First-principles data

Within GGA-PBEsol, MgO [Fm-3m] (+1.6% uniaxial strain along [001]) is found to have a hole mass (harmonic mean over directions) of 0.837 m_e, an energy relative to the unstrained cell of 1.685 meV/atom and a uniaxial stress, positive in tension of 3.724 GPa.

Within GGA-PBE, MgCdTe2 [P-4m2] is found to have a hole mass (harmonic mean over directions) of 0.289 m_e.